DFT results

At the r²SCAN-L level, the (100) YNiCuSi2 surface (I-4m2) (d_slab = 11.8 Å) shows a density of states N(E) averaged over approximately E_F ± 0.2 eV of 0.527 states/eV per atom. According to PBEsol, the (0001) Pt7Au2 surface (P-31m) (d_slab = 20.6 Å) has a density of states N(E) averaged over approximately E_F ± 0.2 eV of 1.417 states/eV per atom. At the HSE06 level, the (110) InAl5 surface (P4/mmm) (d_slab = 8.3 Å) (remark: doubtful) shows a density of states N(E) averaged over approximately E_F ± 0.2 eV of 0.351 states/eV per atom. At the HSE06 level, MnFe2Ni (P3m1) shows a density of states N(E) averaged over approximately E_F ± 0.2 eV of 0.528 states/eV per atom, a DOS spin polarization near E_F of -53.06 % and a maximum site-projected spin moment of 3.959 μ_B.